Simulation summary

With RPBE//r²SCAN+rVV10, we obtain for the reaction In* + 3 CH3SH(g) → In vacancy holding 3 H + In(SCH3)3(g) at a top In atom (originally bonded to 5 O) on adsorbate-free In2O3(111) (bixbyite) (1.78 nm² supercell) (remark: r2SCAN+rVV10 missed its lab check on which materials etch) an overall reaction energy, normalized per atom removed of -0.63 eV.
Calculations on the reaction Zr* + 4 F* + 3 Hacac(g) → Zr vacancy + ZrF(acac)3(g) + 3 HF(g) at a top Zr atom (originally bonded to already come out onto the surface, 6.4 Å from its site, and has 6 F) on fluorinated m-ZrO2(-111) with 18.0 F/nm² (reconstructed surface, 1.33 nm² cell) with ωB97M-V//r²SCAN+rVV10 (remark: r2SCAN+rVV10 missed its lab check on which materials etch; the surface has many rebuilt forms, and lower ones may exist; the surface is metastable, as it has a lower form) yield an overall reaction energy, normalized per atom removed of 2.12 eV.
Calculations on the aqueous Si(OH)2F-OSi(OH)3 + NH2O⁻ reaction (Si–O cleavage, SiO2 cluster model) (3 additional explicit water molecules, 1 M etchant, associative mechanism) with LC-ωPBE-D3(BJ)/SMD//B3LYP-D4 (remark: this method missed its lab check) yield a free energy of activation ΔG_act (25 °C, max. rise from reactants or any prior minimum) of 62.7 kJ/mol and a log10 of the reaction rate per bond in 1/s from the Eyring equation at 25 °C with 1 M etchant of 1.8.
With PBEsol on HSE06 geometries, we obtain for B on Si's site next to a vacancy of O in alpha-quartz SiO2 in P3221 (charge 0, spin 1/2, about C1 symmetry, nucleus: B with 3 O at 1.36 to 1.37 Å, part of the defect, 3.6 Å from the atom with the most spin) an isotropic ¹¹B hyperfine coupling constant of -0.61 MHz, a dipolar hyperfine coupling T of ¹¹B (A∥ = a_iso + 2T) of 0.89 MHz, a CQ(¹¹B) of 2.99 MHz and a Voronoi spin population of the atom of 0.024 electrons.
With harmonic transition-state theory on r²SCAN+rVV10//rev-vdW-DF2, we obtain for the reaction Al(CH3CH(CH2)CH3)3Cl* + TiCpCl2* → Al(CH3CH(CH2)CH3)2Cl* + Ti(CH3CH(CH2)CH3)CpCl2* on Al-terminated Al3Ti(110) (remark: the same calculation in rev-vdW-DF2 missed its lab check on barriers; may include the slab's own magnetism; further bonds break past the saddle) a log10 of the forward rate constant in site⁻¹ s⁻¹ at 200 °C and unit coverages of -8.9, a log10 of the forward rate constant in site⁻¹ s⁻¹ at 300 °C and unit coverages of -5.3, a log10 of the forward rate constant in site⁻¹ s⁻¹ at 400 °C and unit coverages of -2.8 and a log10 kb (s⁻¹ per site, unit coverages) at 300 °C of -0.3.
Calculations on a Ga atom (bonded to 4 O at 1.84 to 1.87 Å) (the highest in coupling of 3 such) in a-InGaZnO4 (quenched structure 8, no defects) with r²SCAN with semicore states (remark: such values missed their lab check; a learned potential made the glass) yield a ⁷¹Ga C_Q of 12.2 MHz.
With RPBE, we obtain for the (V_Ru + Ag_Ru) complex in Ru (in the lowest-energy configuration along its migration path) (remark: a rival form or path lies close; the same calculation in PBEsol missed its lab check) a defect relaxation volume of -0.4 Å^3.
With DFT (PBEsol), we obtain for Sc-doped t-Hf0.5Zr0.5O2 (P42/nmc) with 6.25% cation substitution, 1.56% charge-compensating and 1.56% uncompensated O vacancies per O site (zero external stress, random alloy modelled by one Hf15Zr15Sc2O62 SQS) (remark: the same calculation in r2SCAN+rVV10 missed its lab check) a relative energy (polar Pca2_1 phase = 0) of 24.6 meV per formula unit.